Calculated properties

titanium monoboride (Cmcm); DFT (r2SCAN); formation energy: -0.89 eV per atom [experiment: TiB (orthorhombic, Pnma): formation enthalpy -160.2 kJ/mol (298 K)]
BiCoPa<sub>2</sub>O<sub>8</sub> (I-4); r²SCAN+U; formation energy: -2.78 eV per atom
Ca<sub>2</sub>Pt<sub>3</sub>Al<sub>4</sub>Ge (P-4m2); DFT (r2SCAN); formation energy: -0.92 eV per atom
FrBrCl3 (P1); r²SCAN+rVV10; formation energy: -1.06 eV per atom
Hg<sub>3</sub>SiSe<sub>2</sub>F<sub>6</sub> (P-3m1); r²SCAN+rVV10; formation energy: -1.99 eV per atom
La<sub>2</sub>Mg<sub>2</sub>Co<sub>15</sub> (R-3m); DFT (r2SCAN); formation energy: 0.06 eV per atom
V<sub>5</sub>Ru<sub>2</sub>Rh (I4/mmm); DFT (r2SCAN); formation energy: -0.34 eV per atom
Rb<sub>2</sub>Np<sub>2</sub>TiS<sub>6</sub> (C2/m); r²SCAN+rVV10; formation energy: -1.79 eV per atom
K<sub>2</sub>LiPdF<sub>6</sub> (I4/mmm); DFT (r2SCAN); formation energy: -2.52 eV per atom
Sc<sub>2</sub>CrRh<sub>9</sub> (P4/mmm); DFT (r2SCAN); formation energy: -0.47 eV per atom
NaGeOsO<sub>5</sub> (C2/c); DFT (r2SCAN); formation energy: -1.59 eV per atom
potassium tetraamidozincate (P-1); DFT (r2SCAN); formation energy: -0.41 eV per atom
KNa<sub>2</sub>MnBr<sub>6</sub> (P1); r²SCAN+U+rVV10; formation energy: -1.41 eV per atom
Cu<sub>11</sub>Mn<sub>13</sub>O<sub>32</sub> (C2/m); r²SCAN+U; formation energy: -1.51 eV per atom
Ni4Pt2Ga (P1); DFT (r2SCAN); formation energy: -0.19 eV per atom
La<sub>3</sub>AsNS (P2<sub>1</sub>/m); r²SCAN+rVV10; formation energy: -1.87 eV per atom